{"formula": "interstitial H at the Σ5 (210)[001] symmetric tilt grain boundary in diamond-cubic Si", "case": "charge 0, one solute atom per 0.99 nm²", "xc": "DFT-PBEsol", "remark": "not checked against measurements", "segregation energy from an interstitial site in bulk Si (negative if bound) (most stable site) [eV]": -0.29}